Computed values

K2BiCPO7 in P2_1/m by DFT (PBEsol) -> mean electron mass 1.09 m_e
Ga3AlN4 in C2/m, on the lattice of Sc3AlN4 by GLLB-SC -> mean electron mass 0.27 m_e
diamond (C), at a pressure of 6 GPa by SCC-DFTB (tight binding) -> mean electron mass 0.37 m_e; vs experiment: C (diamond, Fd-3m) at ambient pressure: electron mass = 0.386 m_e (single crystal, conductivity, time-resolved cyclotron resonance)
Zn5SSe2Te2 in Imm2 by DFT (PBEsol) -> mean electron mass 0.10 m_e
CuMnO2 in P-1, at 2.5 GPa by DFT (PBEsol) -> mean electron mass 0.86 m_e
NaLiTa2S6 in R3 by DFT (PBE) (remark: doubtful) -> mean electron mass 0.49 m_e
ScBN2 in P3m1 by DFT (PBE) (remark: doubtful) -> mean electron mass 0.93 m_e
cubic perovskite RbZnF3, +1.5% isotropic strain within the (111) plane by PW91 -> mean electron mass 0.42 m_e
bridgmanite (MgSiO3), uniaxial strain ε = +1.5% along [100] by mBJ -> mean electron mass 0.51 m_e
MgHfTiO5 (magnesium hafnium titanium oxide) in Amm2, -3.6% [001] uniaxial strain, lateral dimensions fixed by DFT (PBEsol) (remark: doubtful) -> mean electron mass 2.89 m_e
AgLi2CuS2 (silver lithium copper sulfide) in P-6m2 by DFT (PBE) (remark: doubtful: the gap is so narrow that the bands may be inverted) -> mean electron mass 0.10 m_e
AlB3N4 in Pmm2, at a pressure of 2 GPa by PBE+D3(BJ) -> mean electron mass 0.74 m_e
LaScTa2O8 in C2 by DFT (PBE) -> mean electron mass 1.47 m_e
Pb3Zr2TiO9 in Amm2, at 2 GPa by DFT (PBE) (remark: doubtful) -> mean electron mass 1.84 m_e
Pb5CdS6 (lead cadmium sulfide) in C2/m by WC (remark: doubtful) -> mean electron mass 0.20 m_e
AgBr in F-43m, +1.5% biaxial strain in the (001) plane, other dimensions held by PBEsol+D3(BJ) -> mean electron mass 0.17 m_e; vs experiment: unstrained AgBr (Fm-3m): electron mass = 0.287 m_e (polaron)
SnSi2O6 in C222, at 2.5 GPa by DFT (PBE) -> mean electron mass 0.64 m_e
CsCl-type CsAu, uniaxial strain ε = +1.2% along [001] by DFT (PBE) (remark: doubtful) -> mean electron mass 0.27 m_e
Ba2CaTi3O9 in Amm2, +1.5% biaxial strain in the (001) plane by DFT (PBEsol) -> mean electron mass 0.84 m_e
Ga8P7Sb in Cm, uniaxial strain ε = +3% along [010] by GLLB-SC -> mean electron mass 0.17 m_e
Pb4SSe2Te in R3m, +1% isotropic strain within the (0001) plane by DFT (PBE) -> mean electron mass 0.13 m_e
Ga4PAs3 in R3m, -3% uniaxial strain along [0001] by PW91 -> mean electron mass 0.05 m_e; vs experiment: GaP0.25As0.75 (alloy, F-43m): electron mass = 0.15 m_e (5.7e+18 carriers per cm³, 300 K, n-type, reflectivity and Faraday rotation)
M'-type YTaO4, +2% isotropic strain within the (100) plane by DFT (PBE) (remark: doubtful: the differences between the cells may be largely numerical noise or rounding) -> mean electron mass 1.78 m_e
Ba2BiNbO6 in Pmm2 by DFT (PBE) (remark: doubtful) -> mean electron mass 1.54 m_e
HfTi2SiO8 in Pmmm, at a pressure of 2.5 GPa by LAK -> mean electron mass 1.08 m_e
CdZnSn2O6 (cadmium zinc tin oxide) in R3, +1% isotropic strain within the (0001) plane by DFT (PBE) -> mean electron mass 0.15 m_e
YPaO4 in I41/amd, +3% biaxial strain in the (001) plane by DFT (r2SCAN) -> mean electron mass 2.34 m_e
Ga2AlP3 (gallium aluminum phosphide) in P6_3mc by DFT (PBEsol) -> mean electron mass 0.33 m_e
W3MoTe8 in P-6m2, -2.4% uniaxial strain along [11-20] by DFT (PBE) -> mean electron mass 0.49 m_e
Zn3S2Te in P3m1 by DFT (LDA) -> mean electron mass 0.13 m_e
KNaMgF4 (potassium sodium magnesium fluoride) in I4mm, -1.2% isotropic strain within the (001) plane by DFT (PBEsol) -> mean electron mass 0.57 m_e
Ba2CaWO6 (barium calcium tungsten oxide) in I4/m, -1.5% isotropic strain within the (110) plane by DFT (r2SCAN) (remark: doubtful) -> mean electron mass 0.86 m_e